Computed values

* Zr₈Fe₂Rh [C2/m]: DFT (r2SCAN) principal component of the electric field gradient at the iron site 7.03 ×10²¹ V/m², iron electric field gradient (EFG) asymmetry parameter 0.17, principal component of the electric field gradient at the rhodium site 2.47 ×10²¹ V/m², rhodium electric field gradient (EFG) asymmetry parameter 0.81
* La₄As₂TeSe [P2/m]: r²SCAN+rVV10 principal component of the electric field gradient at the tellurium site -1.18 ×10²¹ V/m², tellurium electric field gradient (EFG) asymmetry parameter 0.74, principal component of the electric field gradient at the selenium site 0.50 ×10²¹ V/m², selenium electric field gradient (EFG) asymmetry parameter 0.46
* TlAcCl [R3̄m]: hybrid DFT (HSE06) theoretical band-gap energy 1.03 eV
* Sr₂GeO₄ (strontium orthogermanate) [Pna2₁]: DFT (r2SCAN) average Bader volume per Sr atom 16.8 Å3, average Bader volume per Ge atom 7.8 Å3, average Bader volume per O atom 15.7 Å3